First-principles data

ordered Ga0.75Al0.25Sb [P-43m, #215], at 2 GPa by PET-OMAD-S (machine-learned potential) -> mean lattice thermal conductivity at 300 K 26.81 W/(m K), mean lattice thermal conductivity at 300 K with a single isotope of each element 27.46 W/(m K)
geversite (PtSb2) by DFT (LDA) -> lowest optical phonon at the zone centre (negative if imaginary) 75.02 cm⁻¹
FePb2 [Fmmm] by DFT-r2SCAN (remark: doubtful: the cell isn't fully relaxed) -> volume 22.6 Å³/atom
ordered In0.8Al0.2P0.8Sb0.2 [Imm2, #44] by PET-OMAD-S (machine-learned potential) -> volume 25.9 Å³/atom